crystal; symmetry; system; method; result
CuSc2Se; Cmcm; (001) facet, 11.6 Å slab; DFT (PBEsol); mean density of states in a window of roughly ±0.2 eV centred on E_F 0.664 states/eV per atom
AuLa2PtZn4; Amm2; neutral V_La (next to 3 Au and 10 Zn), 32-atom cell, chemical potentials of the pure elements; DFT (r2SCAN); formation enthalpy 2.60 eV
HfSSe3Sn; Pm; ultrathin sheet, thickness 1 layer; r²SCAN+rVV10; ionization potential (IP) 6.25 eV
KFeMo2O8; P-3m1; -; PET-OMat-S (machine-learned potential); cell volume per atom 16.9 Å³/atom